Simulation summary

Calculations on Mg on Si's site next to interstitial Li in alpha-quartz SiO2 (P3221) (in its lowest form at each charge) with HSE06 (remark: the spin is unsure; the supercell may bias an open shell's anisotropy; not checked against measurements) yield a transition level above the valence band top at a hydrostatic volume change of -1.5% (+1/0) of 1.134 eV, a transition level above the valence band top at a hydrostatic volume change of +1.5% (+1/0) of 1.103 eV, a transition level above the valence band top at -2% biaxial strain in the (001) plane (+1/0) of 1.179 eV, a transition level above the valence band top at +2% biaxial strain in the (001) plane (+1/0) of 1.046 eV, a transition level above the valence band top at -1% strain under uniaxial stress along [100] in the most favourable orientation (+1/0) of 1.130 eV and a transition level above the valence band top at +1% strain under uniaxial stress along [100] in the most favourable orientation (+1/0) of 1.091 eV.

Calculations on a free-standing (011) film of 8 cation layers cut from non-polar orthorhombic (Pbcn) HfO2 (indexed on a 4.9 × 5.7 × 5.2 Å cell, with 3 H2O taken up on each face per 38 Å² cell) with PBEsol on r2SCAN+rVV10 geometries (remark: not checked against measurements) yield an energy relative to the bulk monoclinic (P21/c) phase and free H2O at 0 K of 70.6 meV per cation and an energy of the crystal that it was cut from relative to the bulk monoclinic (P21/c) phase of 133.1 meV per cation.

With r²SCAN, we obtain for the vacancy-nitrogen pair (V_O–N_O) in rhombohedral LAO (R-3c, rhombohedral) (in its lowest form at each charge) (remark: rough, as the host's stress is far from linear; not checked against measurements) a relaxation volume (charge -1, Fermi level at the valence band top) of 1.4 Å³, a relaxation volume (charge -1, Fermi level at the conduction band bottom) of 2.3 Å³, a slope of the formation energy with tensile biaxial strain in the (001) plane (charge -1, Fermi level at the valence band top) of -1 meV/%, a slope of the formation energy with tensile strain under uniaxial stress along [100] (charge -1, Fermi level at the valence band top, minimum over orientations) of -74 meV/% and a slope of the formation energy with tensile strain under uniaxial stress along [100] (charge -1, Fermi level at the valence band top, maximum over orientations) of 44 meV/%.

Calculations on a bilayer of MoSiGeN4 (N-Si-N-Mo-N-Ge-N from the bottom) on MoSi2N4 in AbBcBbA AcCbCcA stacking (sites lettered from the bottom, anions in capitals, strained to a common lattice) with LDA (remark: not checked against measurements) yield an energy relative to AbBcBbA BaAcAaB stacking of 66.21 meV per unit cell, an interlayer spacing between the facing atomic planes of 3.621 Å and an electrostatic potential step (vacuum above minus below) of -567.9 mV.

Calculations on the gas-phase reaction MoO2(acac)2 + cyclo[NHSiH2NHSiH2] → MoO2(cyclo[NSiH2NHSiH2])(acac) + Hacac (second reactant: a molecular model of a silazane ring of two Si; surface modeled: silicon nitride; Hacac: acetylacetone (enol), acac: acetylacetonate) with ωB97X-D3(BJ) (remark: a structure keeps a stray imaginary mode) yield a H-N distance (reacting bond in the second reactant) of 1.00 Å and a H-N Mayer bond order (reacting bond in the second reactant) of 0.96.

Calculations on the reaction cyclo[C(CH3)(NCH3)N(CH3)SiH]* → SiHN(C(CH3)(NCH3))(CH3)* on Ni(111) with harmonic transition-state theory on r2SCAN+rVV10//rev-vdW-DF2 (remark: the same calculation in rev-vdW-DF2 missed its lab check on barriers) yield a log10 of the forward rate constant in s⁻¹ (200 °C) of 8.9, a log10 of the forward rate constant in s⁻¹ (300 °C) of 9.5, a log10 of the forward rate constant in s⁻¹ (400 °C) of 9.9 and a log10 of the backward rate constant in s⁻¹ (300 °C) of 3.3.

With r²SCAN, we obtain for an O atom (bonded to 3 In and 1 Zn; 2.87 Å from the defect) (the lower in shift of 2 such) at interstitial H (charge -1; as H on metal; nearest metals In at 1.8 Å, In at 2.0 Å, Zn at 2.9 Å, Zn at 3.1 Å and In at 3.4 Å) in amorphous InZnO_x (In/Zn = 2/1) (remark: not checked against measurements; a learned potential made the glass; usually not the lowest form at this charge; without the cell's charged background, about 0.2 eV higher per unit of positive charge; with the core hole its sign may differ) an initial-state O 1s binding-energy shift (relative to its element's mean in the defect-free film) of -0.32 eV and an initial-state O 1s binding-energy shift (relative to the same atom without the defect) of -0.44 eV.

With PBEsol, we obtain for lanthanum- and hydrogen-doped tetragonal ZrO2 (space group P42/nmc) with La on 3.12% of the cation sites and H on 1.56% of the anion sites (stress-free, one quasi-random Zr31LaO63H cell) (remark: the same calculation in r2SCAN+rVV10 missed its lab check) an energy relative to the polar Pca21 phase of 29.3 meV per formula unit.

With HSE06, we obtain for the vacancy-niobium pair (V_O–Nb_Zr) in monoclinic zirconium dioxide (charge -2, spin 1/2, on the O site with 4 Zr at a mean 2.21 Å, about C1 symmetry, nucleus: O with 2 Zr at 1.99 to 2.08 Å and 1 Nb at 2.32 Å, 2.32 Å from the atom with the most spin) a principal ¹⁷O hyperfine value (smallest in size) of -8.34 MHz, a principal ¹⁷O hyperfine value (middle in size) of -8.63 MHz, a principal ¹⁷O hyperfine value (largest in size) of -11.9 MHz and a core-polarization part of the isotropic ¹⁷O hyperfine coupling of 0.42 MHz.

With ωB97X-D3(BJ), we obtain for the gas-phase abstraction Ti(N(CH3)2)2Cl2 + OH → Ti(CH3NCH2)(N(CH3)2)Cl2 + H2O a reaction entropy at 298 K and 1 bar of 14.0 J/(mol K) and a zero-point contribution to the reaction enthalpy of 2.3 kJ/mol.

Calculations on an extra S atom in amorphous TaN (mean over cells, without zero-point energy) with PBEsol on rescaled r2SCAN geometries (remark: not checked against measurements; the glass itself settled at a site, which makes this unsure; a most stable site has a host atom moved to another place, and a lower one may have been missed; a cell of the glass isn't fully settled; a learned potential made the glass) yield a solution energy at the most stable site (per atom, from triplet S2 gas) of -2.24 eV.

Calculations on Cr on Ga's site in CuAu-I ordered InGaAs2 (P-4m2) (net spin 3 μB at charge 0 and 4 μB at charge -1) with r²SCAN (remark: one charge would lose its carrier to a band; from an extrapolated curve; such barriers missed their lab check, and real ones can be far lower) yield a classical capture barrier from the configuration-coordinate curves (electron capture at charge 0) of 0.18 eV and a classical capture barrier from the configuration-coordinate curves (hole capture at charge -1) of 0.25 eV.

Calculations on an O atom (bonded to 4 In at 2.10 to 2.26 Å) in amorphous InZnO_x (In/Zn = 5/1) (defect-free, quenched sample 7) with r2SCAN with semicore states (remark: such values missed their lab check; a learned potential made the glass) yield a quadrupole coupling C_Q of ¹⁷O of 2.59 MHz.

Calculations on one Ne atom in amorphous SnO2 (at one cell's bottleneck, in a ring of 6 Sn and 6 O atoms, centred 1.53 Å from the nearest atom of the undisturbed glass, closest contact Ne to O 2.14 Å) with r2SCAN+rVV10 (remark: not checked against measurements; a learned potential made the glass; bonds of the glass change) yield a barrier to permeation (highest point of the easiest path through the glass, relative to the free gas) of 2.47 eV, a barrier to diffusion (highest point of the easiest path through the glass, relative to the lowest site) of 2.61 eV and a zero-point correction to the barrier to permeation of 0.04 eV.

Calculations on the etch step (*Ge)GeH3 + HCl(g) → *GeH + GeH3Cl(g) (HCl breaking the last Ge-Ge back bond) on Ge(111):H (1 H per top Ge) (1.25 nm² cell) with r2SCAN+rVV10 (remark: not checked against measurements) yield an adsorption energy before reaction (negative if bound) of -0.13 eV, a reaction energy (from the separated reactants to the separated products) of -0.07 eV, a reaction energy (from the separated reactants to the adsorbed products, before desorption) of -0.26 eV and a desorption energy of the gaseous product of 0.20 eV.

With r²SCAN, we obtain for O at the [1-10] Σ19 (116) symmetric tilt grain boundary in bcc W (most stable site, one solute atom per 0.62 nm²) a shortest O-W distance from the solute of 2.01 Å, a Bader charge of the O solute of -1.27 e and a Voronoi volume of the O solute of 13.3 Å³.